Computed values

r²SCAN ΔSCF on r²SCAN+rVV10 geometries predicts that a C atom (in a molecule with no bond to the surface; bonded to 3 H and C; one of 3 alike) of intact adsorbed AsEt3 on silanol-terminated SiO₂ (α-cristobalite, (101) face) with 4.9 single ≡Si–OH sites per nm² (coverage 0.61 per nm²) (remark: not checked against measurements) has a core-level C 1s binding-energy shift (relative to C bonded to 3 H and C in gaseous AsEt3) of -0.32 eV, an initial-state part of the C 1s shift (relative to C bonded to 3 H and C in gaseous AsEt3) of 0.38 eV and a final-state (screening) part of the C 1s shift (relative to C bonded to 3 H and C in gaseous AsEt3) of -0.70 eV.